Simulation summary

DFT (LDA) gives the point defect Pb(Ca) in Ga2Ca2O5 (Ima2, orthorhombic) (1 of 8 replaced) (remark: doubtful: it includes the strain energy of another functional's geometry) a ΔE_sub of 4.71 eV.
MACE-MPA-0+D3(BJ) (machine-learned potential) gives CaOCl (C2/m) a formation enthalpy of -2.47 eV per atom.
DFT (PBEsol) gives the point defect Si(Ti) in δ′-Ti2N (1 of 20 replaced) a ΔE_sub of 2.77 eV.
DFT (r2SCAN) gives the neutral point defect Al(Ni) in Al2Au3NiZr2 (P3m1, trigonal) (supercell size: 32 atoms) a mean density of states in a window of roughly ±0.4 eV centred on EF of 0.435 states/eV per atom.
DFT (PBEsol) predicts that AlCo2(1 0 0) surface (Cmmm, orthorhombic) (4.0 Å slab) has a magnetization M of 0.79 μB/atom.
MACE-MPA-0 (machine-learned potential) gives the neutral point defect V(As) in La2AsSe (R-3m, rhombohedral) (28-atom supercell, elemental reference states) a ΔEf of 4.02 eV.
DFT (r2SCAN) gives CoRhIrV (P2/m, monoclinic) a θD from the mean sound velocity of 526.9 K.
DFT (PBEsol) predicts that the point defect Rh(Al) in AlB2 (P6/mmm, hexagonal) (1 of 18 replaced) has a mean density of states in a window of roughly ±0.4 eV centred on EF of 0.145 states/eV per atom.
HSE12 gives a nanosheet of InGeTe3 (P-31m, trigonal) (1-layer) an E_vac − E_CBM of 4.05 eV.
DFT (PBEsol) gives PtLaSbO6 (P312, trigonal) (remark: doubtful) a directional harmonic mean hole mass ⟨1/mh*⟩⁻¹ of 2.321 mₑ.
PBEsol+SOC predicts that Pd3K2Te4(0 0 1) surface (Fmmm, orthorhombic) (13.5 Å slab) has a calculated Eg^dir of 0.489 eV.
DFT (r2SCAN) gives Zn2RhIr2Y3Mg (Amm2, orthorhombic) a mean density of states in a window of roughly ±0.2 eV centred on EF of 0.493 states/eV per atom.